DFT results

Within r²SCAN-D4//ωB97X-D3(BJ), the gas-phase ion-pair formation e⁻ + Ru(EtCp)Me → RuMe⁺ + EtCp⁻ + e⁻ (remark: not checked against measurements; a ground state's spin is unsure) is found to have a reaction threshold energy from thermochemistry at 0 K of 9.69 eV. Within ωB97M-V//ωB97X-D3(BJ), electron-impact ion-pair formation from gas-phase YHCl2 giving YHCl⁺ and Cl⁻ (remark: not checked against measurements) is found to have a reaction threshold energy from thermochemistry at 0 K of 8.18 eV. Within B2GP-PLYP-D3(BJ)//ωB97X-D3(BJ), the gas-phase ion-pair formation e⁻ + Si(tBu)Cl2 → Si(tBu)Cl⁺ + Cl⁻ + e⁻ (remark: not checked against measurements) is found to have a reaction threshold energy from thermochemistry at 0 K of 7.87 eV. Within r²SCAN-D4//ωB97X-D3(BJ), the gas-phase ion-pair formation e⁻ + ZnH(iPr) → Zn(iPr)⁺ + H⁻ + e⁻ (remark: not checked against measurements) is found to have a reaction threshold energy from thermochemistry at 0 K of 9.30 eV. the gas-phase dissociative ionization e⁻ + SnMe(OH)2 → SnMe(OH)⁺ + OH + 2 e⁻ was studied in ωB97M-V//ωB97X-D3(BJ) (remark: not checked against measurements), where its reaction threshold energy from thermochemistry at 0 K equals 10.64 eV. the gas-phase dissociative electron attachment e⁻ + GaHMeCl → GaMeCl⁻ + H was studied in PBE0-D3(BJ)//ωB97X-D3(BJ) (remark: not checked against measurements), where its reaction threshold energy from thermochemistry at 0 K equals 1.40 eV. the gas-phase dissociative electron attachment e⁻ + SiMe3(iPr) → SiMe3⁻ + iPr was studied in CCSD(T)//ωB97X-D3(BJ) (remark: not checked against measurements), where its reaction threshold energy from thermochemistry at 0 K equals 2.74 eV. Within r²SCAN-D4//ωB97X-D3(BJ), the gas-phase dissociative electron attachment e⁻ + IrMe(CO)3 → IrMe(CO)2⁻ + CO (remark: not checked against measurements) is found to have a reaction threshold energy from thermochemistry at 0 K of 0.23 eV. the gas-phase dissociative ionization e⁻ + TiCl4(OMe2) → TiCl4⁺ + Me2O + 2 e⁻ was studied in PBE0-D3(BJ)//ωB97X-D3(BJ) (remark: not checked against measurements), where its reaction threshold energy from thermochemistry at 0 K equals 11.51 eV. Within B2GP-PLYP-D3(BJ)//ωB97X-D3(BJ), the gas-phase ion-pair formation e⁻ + MoO(Me-amd) → MoO⁺ + Me-amd⁻ + e⁻ (Me-amd: N,N'-dimethylacetamidinato) (remark: not checked against measurements; a ground state's spin is unsure) is found to have a reaction threshold energy from thermochemistry at 0 K of 10.45 eV. the gas-phase dissociative ionization e⁻ + LaH(OMe)2 → La(OMe)2 + H⁺ + 2 e⁻ was studied in ωB97M-V//ωB97X-D3(BJ) (remark: not checked against measurements), where its reaction threshold energy from thermochemistry at 0 K equals 16.34 eV. dissociative electron ionisation of isolated MoO(OH)2 (products: MoO(OH), OH⁺, 2 e⁻) was studied in CCSD(T)//ωB97X-D3(BJ) (remark: not checked against measurements; some of this molecule's thresholds have a large triples correction; a ground state's spin is unsure), where its reaction threshold energy from thermochemistry at 0 K equals 17.29 eV. the process e⁻ + TaCl2(NH2) → TaCl2⁻ + NH2 (DEA, gas phase) was studied in PBE0-D3(BJ)//ωB97X-D3(BJ) (remark: not checked against measurements; a ground state's spin is unsure), where its reaction threshold energy from thermochemistry at 0 K equals 2.98 eV. the gas-phase dissociative ionization e⁻ + CH2(SiMe3)2 → (CH3)3SiCH2Si(CH2)(CH3)2 + H⁺ + 2 e⁻ (parent molecule: bis(trimethylsilyl)methane) was studied in PBE0-D3(BJ)//ωB97X-D3(BJ) (remark: not checked against measurements), where its reaction threshold energy from thermochemistry at 0 K equals 17.80 eV. Within PBE0-D3(BJ)//ωB97X-D3(BJ), the gas-phase electron–SnOF2 collision process yielding the SnOF⁺ fragment ion, a neutral F atom and 2 free electrons (remark: not checked against measurements; a ground state's spin is unsure) is found to have a reaction threshold energy from thermochemistry at 0 K of 13.67 eV. Within PBE0-D3(BJ)//ωB97X-D3(BJ), the gas-phase dissociative ionization e⁻ + HfHF3 → HfF3⁺ + H + 2 e⁻ (remark: not checked against measurements) is found to have a reaction threshold energy from thermochemistry at 0 K of 11.31 eV. the gas-phase dissociative electron attachment e⁻ + MoO2Cl(NEt2) → MoO2Cl + NEt2⁻ was studied in PBE0-D3(BJ)//ωB97X-D3(BJ) (remark: not checked against measurements), where its reaction threshold energy from thermochemistry at 0 K equals 3.04 eV. the gas-phase dissociative ionization e⁻ + Rh(chd) → Rh + chd⁺ + 2 e⁻ (chd: 1,3-cyclohexadiene) was studied in r²SCAN-D4//ωB97X-D3(BJ) (remark: not checked against measurements; a ground state's spin is unsure; an atom's spin-orbit lowering may be too small), where its reaction threshold energy from thermochemistry at 0 K equals 9.91 eV. the gas-phase ion-pair formation e⁻ + 4-CF3C6H4NH2 → C6H6N⁺ (SMILES Nc1cc[c]cc1) + CF3⁻ + e⁻ (parent molecule: 4-(trifluoromethyl)aniline) was studied in r²SCAN-D4//ωB97X-D3(BJ) (remark: not checked against measurements), where its reaction threshold energy from thermochemistry at 0 K equals 10.47 eV. Within CCSD(T)//ωB97X-D3(BJ), the fragmentation of gaseous SeH(NCO) into SeH and NCO⁻ upon electron capture (remark: not checked against measurements) is found to have a reaction threshold energy from thermochemistry at 0 K of -1.10 eV. Within CCSD(T)//ωB97X-D3(BJ), the gas-phase dissociative ionization e⁻ + InH2(NHtBu) → InH(NHtBu)⁺ + H + 2 e⁻ (remark: not checked against measurements) is found to have a reaction threshold energy from thermochemistry at 0 K of 9.28 eV. Br atom elimination upon electron attachment to isolated NBr2 yielding NBr⁻ as fragments held weakly together was studied in r²SCAN-D4//ωB97X-D3(BJ) (remark: not checked against measurements), where its reaction threshold energy from thermochemistry at 0 K equals 0.49 eV. Within B2GP-PLYP-D3(BJ)//ωB97X-D3(BJ), the gas-phase dissociative ionization e⁻ + GaMe(OH) → GaMe⁺ + OH + 2 e⁻ (remark: not checked against measurements) is found to have a reaction threshold energy from thermochemistry at 0 K of 10.70 eV. the process e⁻ + Ta(SiCl3)Cl4 → TaCl4⁻ + SiCl3 (DEA, gas phase) was studied in r²SCAN-D4//ωB97X-D3(BJ) (remark: not checked against measurements; a ground state's spin is unsure), where its reaction threshold energy from thermochemistry at 0 K equals 0.16 eV.